Calculated properties

HSE06 gives the B_C-B_C associate in 4H-SiC (P6_3mc) (4H polytype, charge +1, spin 1/2, on the quasi-cubic site of C and the quasi-cubic site of C, about C1 symmetry, nucleus: B with 4 Si at 1.94 to 2.12 Å, part of the defect and with the most spin) (remark: probably depends on the cell's size) a quadrupole coupling eQVzz/h of ¹¹B of 2.67 MHz, a field-gradient asymmetry η of 0.58, a net spin on the atom (in its Voronoi cell) of 0.143 electrons, a net s spin on the atom (in its PAW sphere) of 0.005 electrons and a net p spin on the atom (in its PAW sphere) of 0.084 electrons.
HSE06 predicts that N_i in BN (F-43m) (charge +1, spin 1, about D2d symmetry, nucleus: B with 4 N at 1.53 to 1.58 Å, 2.51 Å from the atom with the most spin, mean of 4 alike) has a quadrupole coupling eQVzz/h of ¹¹B of -0.44 MHz, a field-gradient asymmetry η of 0.11 and a net spin on the atom (in its Voronoi cell) of 0.000 electrons.
r2SCAN on HSE06 geometries predicts that B on Si's site next to Ge on Si's site in alpha-quartz SiO2 (P3221) (charge +1, spin 1, about C1 symmetry, nucleus: B with 4 O at 1.41 to 1.46 Å, part of the defect, 1.46 Å from the atom with the most spin) (remark: HSE06, which gave the structure, may spread the hole too far) has a quadrupole coupling eQVzz/h of ¹¹B of -0.64 MHz and a net spin on the atom (in its Voronoi cell) of -0.033 electrons.
r2SCAN on HSE06 geometries gives the B_Si-C_i associate in Si-I (charge 0, spin 1/2, about C2v symmetry, nucleus: B with 1 C at 1.47 Å and 2 Si at 2.04 Å, part of the defect, 1.47 Å from the atom with the most spin) a quadrupole coupling eQVzz/h of ¹¹B of 4.79 MHz and a net spin on the atom (in its Voronoi cell) of -0.003 electrons.